Simulation summary

Crystal & Symmetry & Method & Remark & Result \\
\hline
Pt$_{5}$Au$_{3}$ & Cmmm & r2SCAN meta-GGA & - & states at the Fermi level per eV per atom of its element (Pt 5d) 1.13; states at the Fermi level per eV per atom of its element (Au 5d) 0.24 \\
HfZrCSb & P-3m1 & r2SCAN meta-GGA & - & permittivity at 633 nm (ε1) -5.2; permittivity at 633 nm (ε2) 19 \\
WNiPt & Imm2 & r2SCAN meta-GGA & - & colour CIELAB (L*) 81; colour CIELAB (a*) 1; colour CIELAB (b*) 0.00; colour CIELAB (C*) 1 \\
TiSbS$_{4}$ & C2/m & r²SCAN+rVV10 & - & shear modulus 24.4 GPa; Young's modulus 60.1 GPa; Poisson ratio 0.23; density 3.80 g/cm³; hydrostatic bulk modulus 26.9 GPa; universal anisotropy index 5.0 \\
Ti$_{5}$Mn$_{4}$Pd & P4/mmm & r2SCAN meta-GGA & metallic, and in good metals electrons carry most of the heat & bulk over shear modulus 1.74; longitudinal sound speed 5.71 km/s; transverse sound speed 3.25 km/s; mean sound speed 3.62 km/s; Debye temperature 448 K; minimum lattice thermal conductivity 1.2 W/(m K) \\
Ca$_{2}$MgSn & Fm-3m & r2SCAN meta-GGA & - & electrons per atom (filled shells, Sn 5s) 1.7; band centre from the Fermi level (filled shells, Sn 5s) -7.63 eV; electrons per atom (filled shells, Sn 5p) 4.2; band centre from the Fermi level (filled shells, Sn 5p) -2.29 eV \\
Hf2Ni6Al & P-3m1 & r2SCAN meta-GGA & - & states at the Fermi level 0.43 per eV per atom \\
AgCu$_{2}$TiS$_{4}$ & I-42m & r2SCAN meta-GGA & - & mean Bader charge (Ag) 0.47 e; mean Bader charge (Cu) 0.64 e; mean Bader charge (Ti) 1.77 e; mean Bader charge (S) -0.88 e \\
AgScSnS3 & Cmcm & r2SCAN meta-GGA & - & calculated band gap 1.17 eV \\
VH$_{2}$P$_{3}$O$_{10}$ & P2$_{1}$/c & r²SCAN+U & - & bulk over shear modulus 1.25; longitudinal sound speed 4.99 km/s; transverse sound speed 3.10 km/s; mean sound speed 3.42 km/s; Debye temperature 449 K; minimum lattice thermal conductivity 1.2 W/(m K) \\
Sc$_{5}$AgIn$_{6}$ & Immm & r2SCAN meta-GGA & - & log moment slope with log volume 0.33; hydrostatic bulk modulus 70.9 GPa \\
Ba$_{3}$GaAs$_{3}$ & Cmce & r²SCAN+rVV10 & - & electron mass (along c) 0.46 m_e; electron mass (along a) 0.67 m_e; electron mass (along b) 0.97 m_e \\